DFT results

## amorphous Ga-Zn oxide (Ga:Zn = 2:1), Ga atom (bonded to 4 O; 3.08 Å from the defect) at interstitial H (charge -1; as H on metal; nearest metals Ga at 1.7 Å, Zn at 1.8 Å, Ga at 2.2 Å, Zn at 3.0 Å and Ga at 3.1 Å)
LAK on r2SCAN geometries results
remark: such values missed their lab check; a learned potential made the glass; usually not the lowest form at this charge
NQCC C_Q for Ga-71: 21.0 MHz

## amorphous In-Ga oxide (In:Ga = 2:1), Ga atom (bonded to 4 O; 3.39 Å from the defect) at an O vacancy (charge +2; the missing O was bonded to 2 In and 2 Ga; nearest metals In at 1.8 Å, Ga at 2.1 Å, In at 2.2 Å, Ga at 2.6 Å and Ga at 3.4 Å)
LAK on r2SCAN geometries results
remark: such values missed their lab check; a learned potential made the glass; includes a lasting rearrangement of the glass
NQCC C_Q for Ga-71: 20.0 MHz

## amorphous Ga₂O₃, Ga atom (bonded to 4 O; 3.29 Å from the defect) at interstitial H (charge -1; as H on metal; nearest metals Ga at 1.6 Å, Ga at 2.8 Å, Ga at 2.9 Å, Ga at 3.0 Å and Ga at 3.2 Å)
LAK on r2SCAN geometries results
remark: such values missed their lab check; a learned potential made the glass; usually not the lowest form at this charge
NQCC C_Q for Ga-71: 22.3 MHz

## amorphous In-Ga-Zn-O (In:Ga:Zn = 1:3:6), Ga atom (bonded to 4 O; 3.97 Å from the defect) at an O vacancy (charge +2; the missing O was bonded to 4 Zn; nearest metals Zn at 2.4 Å, Zn at 2.8 Å, Zn at 3.0 Å, Zn at 3.1 Å and Ga at 3.6 Å)
LAK on r2SCAN geometries results
remark: such values missed their lab check; a learned potential made the glass; includes a lasting rearrangement of the glass; the sign means little, as η is near 1
NQCC C_Q for Ga-71: 9.1 MHz

## amorphous In-Ga-O with In:Ga = 1:1, Ga atom (bonded to 5 O; 2.45 Å from the defect) at interstitial H (charge +1; as a hydroxyl; nearest metals Ga at 2.3 Å, Ga at 2.5 Å, In at 2.7 Å, In at 2.8 Å and Ga at 3.3 Å)
DFT (r2SCAN) results
remark: such values missed their lab check; a learned potential made the glass; includes a lasting rearrangement of the glass; the sign means little, as η is near 1
NQCC C_Q for Ga-71: 17.6 MHz
EFG asymmetry parameter η: 0.91

## amorphous In-Ga-Zn-O (In:Ga:Zn = 1:2:1), Ga atom (bonded to 4 O; 2.22 Å from the defect) at interstitial H (charge -1; as a hydroxyl; nearest metals Ga at 2.2 Å, Zn at 2.4 Å, Zn at 2.5 Å, Ga at 2.5 Å and Zn at 2.6 Å)
LAK on r2SCAN geometries results
remark: such values missed their lab check; a learned potential made the glass; metals trap two of the electrons, and in HSE06 such forms are almost never as stable as charge +1; includes a lasting rearrangement of the glass
NQCC C_Q for Ga-71: 9.6 MHz

## amorphous In-Ga-O with In:Ga = 1:2, Ga atom (bonded to 5 O; 3.85 Å from the defect) at an O vacancy (charge +2; the missing O was bonded to 2 In and 1 Ga; nearest metals Ga at 2.1 Å, In at 2.2 Å, In at 2.4 Å, Ga at 2.9 Å and Ga at 3.4 Å)
DFT (r2SCAN) results
remark: such values missed their lab check; a learned potential made the glass
NQCC C_Q for Ga-71: -20.7 MHz
EFG asymmetry parameter η: 0.19

## amorphous Ga-Zn-O with Ga:Zn = 1:2, Ga atom (bonded to 4 O at 1.80 to 1.90 Å) (the lower in coupling of 2 such), defect-free, quenched sample 5
LAK on r2SCAN geometries results
remark: such values missed their lab check; a learned potential made the glass
NQCC C_Q for Ga-71: -19.9 MHz